crystal, system, functional, remark, Si 2p XPS chemical shift from the mean binding energy inside the defect-free silicon [eV]
SiO2 on (001) silicon, Si atom (bonded to 4 O at 1.60 to 1.63 Å; bonded to the added O; 3.1 Å into the amorphous SiO2 from the interface) at a Si dangling bond (backed by three O) with added OH (charge 0; 2.6 Å into the amorphous SiO2 from the interface) in a stack, HSE06 ΔSCF, atoms' shifts narrowly missed their lab check; one small model of the interface; the frozen core made Si's shifts 12% too large in test molecules; includes this model's interface dipole, 3.84